Sc2Pt7Al12 (No. 174) by r2SCAN -> occupation n_3d per Sc atom 1.7, scandium 3d band centre (filled states only, Fermi level at zero) -2.29 eV, occupation n_5d per Pt atom 9.0, platinum 5d band centre (filled states only, Fermi level at zero) -4.44 eV, occupation n_3p per Al atom 2.2, aluminum 3p band centre (filled states only, Fermi level at zero) -4.29 eV
Cu2GaAlTe4 (No. 121) by r2SCAN+rVV10 -> occupation n_3d per Cu atom 9.8, band center ε_3d − E_VBM of occupied Cu states -2.36 eV, occupation n_4s per Ga atom 1.2, band center ε_4s − E_VBM of occupied Ga states -7.52 eV, occupation n_4p per Ga atom 1.9, occupation n_3p per Al atom 1.8
Nb3W(PO4)6 (No. 146) by r2SCAN+U -> occupation n_2p per O atom 5.0, band center ε_2p − E_VBM of occupied O states -5.46 eV
Mn2OF2 (C2/c) by r2SCAN+U -> occupation n_3d per Mn atom 5.2, band center ε_3d − E_VBM of occupied Mn states -2.51 eV, occupation n_2p per O atom 5.3, band center ε_2p − E_VBM of occupied O states -3.15 eV, occupation n_2p per F atom 5.7, band center ε_2p − E_VBM of occupied F states -5.62 eV